Computed values

hybrid DFT (HSE06) predicts that NbPd14Au intermetallic (No. 123) has a density of states within about 0.4 eV of the Fermi level of 0.681 states/eV per atom.

hybrid DFT (HSE06) predicts that a (100) slab of Cs2SnCl4Br2 (No. 139) (slab thickness = 11.3 Å) has a surface energy of 0.08 J/m².